Calculated properties

r2SCAN+rVV10 predicts that half-Heusler ZrPdPb in F-43m has a bulk modulus of 124 GPa, a shear modulus of 54 GPa and a Young's modulus of 142 GPa.
r2SCAN+rVV10 gives Hf₂N₂Te in #164 a bulk modulus of 155 GPa, a shear modulus of 81 GPa and a Young's modulus of 206 GPa.